Computed values

O-deficient site (V_O) with added F close to the a-ZrO₂/a-Al₂O₃ interface (0.6 Å into the a-ZrO₂ from interface 1) was studied in HISS (remark: one site in one model; a lower structure may be missing; not checked against measurements), where its energy change on passivation, atoms exchanged with F₂ molecules, Fermi level at midgap of amorphous ZrO₂ (negative if exothermic) equals -4.13 eV and its energy of reaction for passivation from HF with 1/2 H₂ given off, Fermi energy at midgap of amorphous ZrO₂ (negative = exothermic) equals -1.09 eV.

Within r2SCAN+rVV10, the reaction Zr* + 4 F* + iPrOH(g) → Zr vacancy + ZrF3(OiPr)(g) + HF(g) at a top Zr atom (originally bonded to 6 F) on β-ZrF₄(100) slab (1.54 nm^2 surface supercell) (remark: this method missed its lab check on which materials etch) is found to have an overall ΔE per removed atom of 3.80 eV.

Within HSE06 ΔSCF on r2SCAN geometries, O on N's site next to Si on B's site in h-BN [P63/mmc] (at the measured lattice, charge -2, atom: N with 2 B at 1.42 to 1.43 Å and 1 Si at 1.79 Å, 1.6 Å from the defect) (remark: such values missed their lab check) is found to have a binding-energy shift of the N 1s photoemission peak from its position in the defect-free material of -2.08 eV.

interstitial H in amorphous In-Ga-Sn-Zn oxide (In:Ga:Sn:Zn = 2:1:1:2) (145-atom sample no. 1, Fermi level at the conduction band minimum, against ½H2) was studied in HSE06 (relaxed in HSE06) (remark: a learned potential made the glass; the activation energy is too high, to judge by measurements on In-Ga-Zn oxides), where its E_f + E_m (lowest formation energy, long-range migration barrier), q = +1 equals 0.38 eV.

Within r²SCAN, substitutional N on the Se site in 2H-WSe₂ [#194] (2H polytype, at the measured lattice, charge -1, C3v symmetry, local vibrational mode: the 3rd highest of 3, mostly of atoms other than the defect's N, in a phonon gap) (remark: its lab check passed, but had no case like this) is found to have a harmonic vibrational frequency of 169 cm^-1.

an upper-layer-shifted PtSSe/PtS₂ bilayer, 1/6 of the long diagonal from AbC CaB, with PtSSe on top ordered Se-Pt-S from the bottom (bottom-up stacking notation with anions in capitals, lattice-matched by strain, the AbC AbC registry lies at 1/3) was studied in r2SCAN+rVV10 (remark: not checked against measurements), where its ΔE_stack vs. AbC AbC equals 59.60 meV per unit cell, its d_int (distance between the layers' facing atomic planes) equals 3.481 Å and its potential step (top vacuum minus bottom vacuum) equals -629.0 mV.

Within r2SCAN+rVV10//rev-vdW-DF2, Ta(CH₃)₃Cl₂* → Ta(CH₂)(CH₃)₂Cl₂* + H* on Cl-precovered, Si-terminated TaSi₂(101̄2) (7.9 Cl/nm²) (cell cross-section 1.53 nm^2) (remark: the same calculation in rev-vdW-DF2 missed its lab check on clean surfaces' barriers; the surface itself rearranges; counts from the reactant's rearranged layer; the top may be too high, as its layer is in a higher form than the reactant's; may include a further rebuilding of the surface; it binds differently on the clean surface) is found to have a difference in gas-referenced transition-state energy between the covered and clean surfaces (covered − clean) of 2.67 eV.

the protolytic elimination of HCl from SnHCl₃ + H₂ to form SnH₂Cl₂ in the gas phase was studied in r2SCAN-D4//ωB97X-D3(BJ) (remark: the same calculation in ωB97M-V missed its lab check on activation energies), where its enthalpic barrier at 298 K from infinitely separated reactants along the singlet reaction path equals 167.5 kJ mol⁻¹.

A H interstitial defect adjacent to substitutional Ga on the Al site in α-Al₂O₃ [#167] (net magnetization 0 μB (q = +1), 1 μB (q = 0), metastable geometry for q = +1) was studied in HISS (remark: one charge is never the lowest (negative U)), where its mass-weighted displacement ΔQ between charge states +1 and 0 equals 2.20 amu^½ Å and its maximum displacement of any atom between the q = +1 and q = 0 geometries equals 1.03 Å.

Within PBEsol on r2SCAN geometries, Fe hopping between interstitial positions in Ta₂C [#164] (remark: not checked against measurements) is found to have a barrier to migration parallel to the (001) plane of 2.61 eV, an upper bound on the barrier to 3D long-range migration, E_m of 3.67 eV and a solution energy at the highest saddle point, relative to bulk Fe of 6.65 eV.

A Si monovacancy adjacent to substitutional P on the Si site in zircon-type ZrSiO₄ (charge -3, atom: P with 4 O at 1.53 to 1.55 Å, part of the defect) was studied in PBEsol ΔSCF on r2SCAN geometries (remark: such values missed their lab check, which had only other elements), where its ΔE_B(P 2p) relative to P_Si (q = +1) equals -1.01 eV.

A N interstitial defect in cubic GaAs (net magnetization 0 μB (q = +1), 1 μB (q = 0), metastable geometry for q = +1) was studied in HISS, where its mass-weighted displacement ΔQ between charge states +1 and 0 equals 1.27 amu^½ Å and its maximum displacement of any atom between the q = +1 and q = 0 geometries equals 0.05 Å.

Within HSE06, substitutional Nb on the Si site in zinc-blende SiGe (an ordered alloy, charge -1, spin 1, about Td symmetry, nucleus: Si with 4 Ge at 2.38 to 2.40 Å, 3.96 Å from the atom with the most spin, mean of 12 alike) is found to have a Voronoi spin population of the atom of 0.014 electrons, a s-projected spin magnetization within the atom's PAW sphere of 0.005 electrons and a PAW-sphere p spin population of the atom of 0.004 electrons.

a-In-Ga-Sn-O (In:Ga:Sn = 4:1:1) containing an H_i defect (model 3 (155 atoms/cell), Fermi level at E_C, reservoir ½H₂) was studied in HSE06 (relaxed in HSE06) (remark: a learned potential made the glass; not checked against measurements), where its formation energy at the most stable site in charge state +1 equals -1.45 eV and its minimum E_form over sites (q = -1, non-hydride structures omitted at q = -1) equals 1.16 eV.

Within PBEsol on HSE06 geometries, S on C's site next to Ti on Si's site in 4H-SiC [P63mc] (4H polytype, charge +1, spin 1/2, on the quasi-cubic site of C and the quasi-cubic site of Si, about Cs symmetry, nucleus: Ti with 4 C at 1.97 to 2.40 Å, 1 S at 2.39 Å and 1 Si at 2.64 Å, part of the defect and with the most spin) (remark: not checked against measurements; not fully relaxed) is found to have a nuclear quadrupole coupling constant C_Q of ⁴⁷Ti of 42.8 MHz.

Within HSE06, substitutional Fe on the Ga site adjacent to substitutional B on the Ga site in hexagonal GaN (minimum-energy configuration at every charge state) (remark: not checked against measurements) is found to have a lowest eigenvalue of the elastic dipole tensor in charge state +1, with the Fermi level at the VBM (positive for lattice expansion) of -14.0 eV, a middle of the three eigenvalues of the elastic dipole P, charge state q = +1, Fermi level pinned at the VBM, P > 0 for expansion of -10.4 eV and an elastic dipole tensor, max. principal value (q = +1, E_F at VBM, > 0 for expansion) of -0.3 eV.

Within PBEsol on HSE06 geometries, a N monovacancy adjacent to substitutional S on the N site in 2H-AlN (charge -1, spin 1/2, about C1 symmetry, nucleus: Al with 4 N at 1.86 to 1.90 Å, 6.07 Å from the atom with the most spin) is found to have an aluminum-27 nuclear quadrupole coupling eQV_zz/h of -4.06 MHz and a Voronoi spin population of the atom of 0.009 electrons.

Within r²SCAN, VAl₃ [#139] (D0₂₂-type, [010] shear on (001), only the resolved shear stress nonzero) is found to have a relative volume change at 21% shear strain of 3.8 %.

Within a mean-field microkinetic model on RPBE//rev-vdW-DF2 (worse than guessing on published processes), thermal ALD of RhSi on Si-terminated MnP-type RhSi(011) (axes b < a < c) from RhCp(CO)2, then Si3H8 (doses: 10 Pa for 2 s then 100 Pa for 10 s, with 5 s purges) (remark: this model missed its lab check; the model has no sink for the precursor's carbon, so any that stays limits growth; no growth of RhSi, with solid C favoured; that may be false, as this functional puts deposition too far uphill) is found to have a net Rh GPC at 300 °C of 0.00 atoms/nm² and a net Si GPC at 300 °C of 0.00 atoms/nm².

a vacuum-separated HfO₂ (100) slab containing 5 cation planes and constructed from the tetragonal structure (space group P42/nmc) (hkl relative to a 3.6 Å × 3.6 Å × 5.2 Å cell, unpassivated) was studied in LDA on r2SCAN+rVV10 geometries (remark: not checked against measurements; it may have no barrier to the lower form; only metastable), where its γ_surf (mean of both faces) equals 1.84 J/m^2, its excess energy over the monoclinic bulk crystal (space group P21/c) equals 958.6 meV per cation and its size of the vacuum-level shift from one face to the other equals 0.00 eV.

Within r²SCAN, P diffusion along the coincidence interface of Cu(111) with bcc Ta(110) (domain matching at 14:10 surface unit cells, 10.2° twist, Ta carrying strains of 3.1% and -2.7%) (remark: this method missed its lab check; an idealized interface) is found to have a total activation energy for diffusion along [1̄01] of 1.38 eV, a total activation energy for diffusion along [12̄1] of 1.38 eV, an activation energy in the easiest direction minus the bulk value of -0.12 eV and a ΔQ + E_seg for the direction of lowest activation energy, with ΔQ = Q_gb − Q_bulk of -0.92 eV.

A Zn atom (bonded to 4 O; 2.83 Å from the defect) at an O vacancy with one H 2.1 Å away (charge -1; as H on metal; the missing O was bonded to 1 Ga and 3 Zn; the metals nearest to the vacant site are Ga at 1.5 Å, Zn at 1.7 Å, Zn at 1.8 Å, Zn at 2.0 Å and Zn at 3.3 Å) in amorphous phase of In-Ga-Zn-O with 1:1:2 cation stoichiometry was studied in r²SCAN (remark: such values missed their lab check; a learned potential made the glass; it may ionize in a larger cell; metals trap two of the electrons, and in HSE06 such forms are almost never as stable as charge +1), where its ⁶⁷Zn quadrupole coupling constant (C_Q) equals 21.4 MHz and its EFG tensor asymmetry equals 0.68.

layered hexagonal (held flat) AlN with Hf on 6.25% of the cation sites and compensating vacancies on 2.08% of the cation sites (clamped to the wurtzite phase's (0001) plane at -2% biaxial strain, one quasi-random Al44Hf3N48 cell) was studied in LDA (remark: not checked against measurements), where its total energy difference with respect to the wurtzite-phase film equals 474.6 meV per formula unit.

Within RPBE, W diffusion along the coincidence interface of Mo(001) with TiN(001) (domain-matched at 8:9 surface unit cells, 45° twist, TiN carrying strains of -0.7% and -0.7%) (remark: the same calculation in r2SCAN missed its lab check; an idealized interface) is found to have an excess energy of W on a substitutional site over the most favorable W configuration there of 0.00 eV, a ΔE(W_Mo–V_Mo) vs. the lowest-energy W configuration there of 0.38 eV and a W interstitial(cy) energy relative to the W ground-state configuration there of 1.64 eV.

Within r²SCAN, substitutional As on the Si site adjacent to substitutional Al on the Si site in low quartz (SiO₂) (total magnetic moment 1 μB for q = -1 and 0 μB for q = -2) (remark: one charge is never the lowest (negative U); the pair isn't bound at some charges; such barriers missed their lab check, and real ones can be far lower) is found to have a classical thermal barrier for electron capture from the 1D configuration-coordinate model, starting charge state -1 of 0.01 eV, an electron capture barrier from Marcus theory (initial charge state -1) of 0.03 eV and a Marcus-theory energy barrier to hole capture, initial charge -2 of 1.28 eV.

Within RPBE, a single Co adatom on Cu(111) with 0.25 ML W substituted into the top layer (remark: the same calculation in r2SCAN+rVV10 missed its lab check on metal adatoms; the adatom is metastable, as it's lower once it enters or rearranges the surface; functionals disagree on its spin; the added element's arrangement is assumed) is found to have an adatom adsorption energy E_ads (gas-phase atom as zero, negative if bound) of -3.335 eV.

Within r2SCAN+rVV10, a C atom (in C6H16NSi; bonded to 3 H and C; one of 4 alike) of reacted SiH3(NiPr2) (split into C6H16NSi (on Ga and O) and H (on Ga)) on bare β-Ga2O3(010) (coverage 0.73 per nm²) (remark: the surface is metastable, as it has a lower form; other products may be lower) is found to have a C–H bond length of 1.09 Å, a bonded C–C distance of 1.53 Å and a height above the topmost non-hydrogen atom of the adsorbate-free surface of 4.1 Å.

the gas-phase insertion reaction of SiF₂ with RhH(CO)₄ giving Rh(SiHF₂)(CO)₄ was studied in ωB97M-V//ωB97X-D3(BJ), where its transmission coefficient κ (Eckart tunneling, highest TS, 100 °C) equals 1.1, its transmission coefficient κ (Eckart tunneling, highest TS, 200 °C) equals 1, its transmission coefficient κ (Eckart tunneling, highest TS, 300 °C) equals 1 and its transmission coefficient κ (Eckart tunneling, highest TS, 400 °C) equals 1.

Within PW6B95-D3(BJ)//ωB97X-D3(BJ), the reactant complex of the gas-phase oxidative addition Rh(C2H4)Cp + SiHCl3 → RhH(SiCl3)(C2H4)Cp (singlet state) (remark: not checked against measurements) is found to have a ΔH_298 with respect to the isolated reactants of -58.2 kJ mol⁻¹.

Within LDA, anatase TiO2 with 1 La for Ti and 1 P for Ti in 16 formula units (lowest arrangement found, stress-free, space group P1, the ideal anatase cell's axes a ≤ b, single domain at 0 K and fixed strain) (remark: the same calculation in r2SCAN+rVV10 missed its lab check; the cell is polar, so this may be a frozen ferroelectric's response) is found to have a lowest principal static k-value of 24.1, a principal static dielectric constant ε_2 (ε_1 ≤ ε_2 ≤ ε_3) of 39.9 and a static dielectric constant κ along the highest-permittivity principal axis of 46.9.

An O atom (bonded to 3 Ga; 2.89 Å from the defect) at an O vacancy holding two H (charge +2; as one H on metal and a hydroxyl; the missing O was bonded to 1 In and 2 Ga; nearest metals Ga at 1.8 Å, Ga at 1.9 Å, In at 2.3 Å, Ga at 3.1 Å and Ga at 3.3 Å) in amorphous oxide of In and Ga in the atomic ratio 1:5 was studied in LAK on r2SCAN geometries (remark: such values missed their lab check; a learned potential made the glass), where its NQCC C_Q for ¹⁷O equals 5.37 MHz.

A Ga atom (neighbours O at 1.85, 1.87 and 1.90 Å; nearest metal Zn at 2.78 Å; 1.83 Å from the defect) with the most spin in its sphere at an O vacancy holding one H (charge 0; as H on metal; the missing O was bonded to 1 In, 1 Ga and 1 Zn; nearest metals Zn at 1.7 Å, Ga at 1.8 Å, In at 2.3 Å, Zn at 3.4 Å and Zn at 3.5 Å) in amorphous phase of In-Ga-Zn-O with 5:1:6 cation stoichiometry was studied in r²SCAN (remark: a learned potential made the glass; it may ionize in a larger cell; this form is never the stable one in HSE06), where its s-projected atomic spin population (PAW sphere) equals 0.090 electrons, its atomic p spin population (PAW sphere) equals 0.103 electrons and its l = 2 spin population in the atom's PAW augmentation sphere equals 0.008 electrons.